{"formula": "β-trisilicon tetranitride", "case": "gold interstitial, charge 0, spin 1/2, about C3h symmetry, nucleus: N with 3 Si at 1.74 to 1.75 Å, 2.88 Å from the atom with the most spin, mean of 6 alike", "xc": "r2SCAN on HSE06 geometries", "remark": "in a test radical the isotropic part was over 25% off the all-electron value", "isotropic part of the nitrogen-14 hyperfine tensor [MHz]": 5.52, "¹⁴N anisotropic hyperfine constant b (A∥ = a + 2b) [MHz]": 1.54}